DFT results

CoAl2Si2 (C2/m), (010) slab, 7.3 Å film by HISS -> E_vac − E_F 4.86 eV
ZrWO4 (I41/amd), neutral point defect Ne(i), 24-atom cell by HSE12 -> N(E) within ~0.4 eV of E_F 0.117 states/eV per atom
Fe2Ga (P21/m) by r2SCAN -> volume 12.5 Å3/atom
LiBaGaP2 (C2/m), (100) slab, 10.8 Å film by LDA (remark: doubtful: it includes the strain energy of another functional's geometry) -> specific surface energy 0.99 J/m²
Ga2SSeTe (Cc), (010) surface, 13.7 Å film by sX-LDA -> electron affinity (EA) 4.64 eV
Nb2Pt9Al (P4/mmm), neutral point defect V(Pt) (site 3 of 4), 24-atom cell by PBEsol+DMFT -> largest lasting magnetic moment of any d shell in the paramagnetic regime 0.213 Bohr magnetons, largest unscreened (instantaneous) d-shell local moment 1.710 Bohr magnetons
Ta2MoSi2 (P4/mbm), (100) surface, 9.8 Å film by r2SCAN -> E_vac − E_F 4.50 eV
In5AlP2As4 (P3m1), Sb substituting for P (next to 3 Al and 1 In), 1 in 8 by DD-RSH-CAM -> theoretical largest eigenvalue gap in the neighborhood of the Fermi level 0.827 eV, theoretical energy gap between occupied and unoccupied states 0.827 eV